DFT results

AlZn11Pt4 (space group P4/mmm) was studied in r²SCAN, where its density equals 11.35 g/cm³, its energy above competing phases equals 16 meV/atom, its cohesive energy equals 3.13 eV/atom and its states at Fermi level equals 0.19 per eV per atom.
AcSBr (space group Pnma) was studied in r2SCAN+rVV10, where its density equals 6.58 g/cm³, its energy above competing phases equals -29 meV/atom and its cohesive energy equals 5.32 eV/atom.
Cu4BiNa2O8 (space group I4/mmm) was studied in r²SCAN, where its density equals 5.14 g/cm³, its energy above competing phases equals 119 meV/atom, its cohesive energy equals 3.78 eV/atom and its states at Fermi level equals 0.10 per eV per atom.
Within r²SCAN, Ba2PbHfO6 (space group Fm-3m) is found to have a density of 8.31 g/cm³, an energy above competing phases of 0 meV/atom and a cohesive energy of 5.82 eV/atom.
Within r2SCAN+rVV10, W3Te4 (space group R-3) is found to have a density of 9.81 g/cm³, an energy above competing phases of 43 meV/atom, a cohesive energy of 5.08 eV/atom and a states at Fermi level of 0.33 per eV per atom.
Within r²SCAN, Mo2Ti3 (space group R-3m) is found to have a density of 6.94 g/cm³, an energy above competing phases of 49 meV/atom, a cohesive energy of 5.11 eV/atom and a states at Fermi level of 1.17 per eV per atom.
In8ZrRu(BO3)10 (space group P-1) was studied in r²SCAN, where its density equals 5.42 g/cm³, its energy above competing phases equals 41 meV/atom and its cohesive energy equals 5.87 eV/atom.
SrSc2Os (space group Cmcm) was studied in r²SCAN, where its density equals 4.99 g/cm³ and its cohesive energy equals 4.77 eV/atom.
Within r²SCAN, Ti2HfC2 (space group P-3m1) is found to have a density of 7.56 g/cm³, an energy above competing phases of 71 meV/atom, a cohesive energy of 7.03 eV/atom and a states at Fermi level of 0.64 per eV per atom.
W17Ta5SiSb (space group I4mm) was studied in r²SCAN, where its density equals 17.26 g/cm³, its cohesive energy equals 7.65 eV/atom and its states at Fermi level equals 0.439 per eV per atom.
Within r²SCAN, Ag16Cd7TcSi8Te8Se24 (space group Cm) is found to have a density of 5.53 g/cm³, an energy above competing phases of 86 meV/atom and a cohesive energy of 3.08 eV/atom.
Within r²SCAN, Cu3Mg2Si (space group P4_132) is found to have a density of 5.29 g/cm³, an energy above competing phases of 12 meV/atom, a cohesive energy of 3.52 eV/atom and a states at Fermi level of 0.22 per eV per atom.